When an isolated pair of neutral Ne and Ni atoms (lowest electronic state found, relative to the separate atoms) is calculated with scalar-relativistic LDA (remark: not checked against measurements), the E_int at R = 0.45 Å is 741.0 eV, the E_int at R = 0.5 Å is 532.3 eV, the E_int at R = 0.6 Å is 294.0 eV, the E_int at R = 0.7 Å is 174.0 eV, the E_int at R = 0.8 Å is 106.4 eV and the E_int at R = 0.9 Å is 64.51 eV. We ran a collision-limit estimate on r2SCAN-D4//PBE0-D3(BJ) on the gas-phase reaction V(OiPr)4 → V(OiPr)3 + OiPr (remark: not checked against measurements) and found that its log10 of an upper bound on the high-pressure rate constant in s⁻¹ at 200 °C is -19.5, its log10 of an upper bound on the high-pressure rate constant in s⁻¹ at 300 °C is -12.4 and its log10 of an upper bound on the high-pressure rate constant in s⁻¹ at 400 °C is -7.4.